First-principles data

According to r2SCAN+rVV10, CdBiKBr₆ (P3̄1c) has an electron effective mass m_n* (density of states) of 1.8 mₑ, an effective density of states at the conduction band edge at 300 K of 6.2e+19 cm^-3, an energy separation between the two lowest conduction bands of 0.00 eV, an effective mass of holes of 11 mₑ, a m_h* (DOS) of 16 mₑ and a valence-band effective DOS at 300 K of 1.5e+21 cm^-3.
At the r2SCAN+rVV10 level, InNaSeS (I2₁2₁2₁) shows an electron effective mass m_n* (density of states) of 0.26 mₑ, an effective density of states at the conduction band edge at 300 K of 3.3e+18 cm^-3, an energy separation between the two lowest conduction bands of 1.55 eV, an effective mass of holes of 0.81 mₑ, a m_h* (DOS) of 0.84 mₑ and a valence-band effective DOS at 300 K of 1.9e+19 cm^-3.
According to r2SCAN+U, CaCoS₂O₈ (C2/m) has an electron effective mass m_n* (density of states) of 36 mₑ, an effective density of states at the conduction band edge at 300 K of 5.5e+21 cm^-3, a CB1–CB2 separation within the CBM spin channel of 0.97 eV, an effective mass of holes of 28 mₑ, a m_h* (DOS) of 14 mₑ and a valence-band effective DOS at 300 K of 1.2e+21 cm^-3.
At the r2SCAN level, Al₂Ge₂O₇ (C2/m) shows an electron effective mass m_n* (density of states) of 0.37 mₑ, an effective density of states at the conduction band edge at 300 K of 5.6e+18 cm^-3, an energy separation between the two lowest conduction bands of 3.61 eV, an effective mass of holes of 2.7 mₑ, a m_h* (DOS) of 5.5 mₑ and a valence-band effective DOS at 300 K of 3.3e+20 cm^-3.
According to r2SCAN, CrCa₃N₄ (Pnma) has an electron effective mass m_n* (density of states) of 2.0 mₑ, an effective density of states at the conduction band edge at 300 K of 7.1e+19 cm^-3, an energy separation between the two lowest conduction bands of 0.21 eV, an effective mass of holes of 1.7 mₑ, a m_h* (DOS) of 2.5 mₑ and a valence-band effective DOS at 300 K of 9.6e+19 cm^-3.
According to r2SCAN+rVV10, C₁₇H₁₆O₃ (P2₁) has an electron effective mass m_n* (density of states) of 3.6 mₑ, an effective density of states at the conduction band edge at 300 K of 1.7e+20 cm^-3, an energy separation between the two lowest conduction bands of 0.02 eV, an effective mass of holes of 22 mₑ, a m_h* (DOS) of 15 mₑ and a valence-band effective DOS at 300 K of 1.5e+21 cm^-3.
At the r2SCAN+U+rVV10 level, VNaRb₂Cl₆ (Fm3̄m) shows an electron effective mass m_n* (density of states) of 3.3 mₑ, an effective density of states at the conduction band edge at 300 K of 1.5e+20 cm^-3, a CB1–CB2 separation within the CBM spin channel of 1.50 eV, an exchange splitting between the conduction band minima of the two spin channels of 1.18 eV, an effective mass of holes of 4.7 mₑ and a m_h* (DOS) of 5.0 mₑ.
According to r2SCAN+rVV10, SmTl₃Sb₂Se₆ (C2/m) has an electron effective mass m_n* (density of states) of 0.23 mₑ, an effective density of states at the conduction band edge at 300 K of 2.7e+18 cm^-3, an energy separation between the two lowest conduction bands of 0.78 eV, an effective mass of holes of 1.1 mₑ, a m_h* (DOS) of 1.5 mₑ and a valence-band effective DOS at 300 K of 4.5e+19 cm^-3.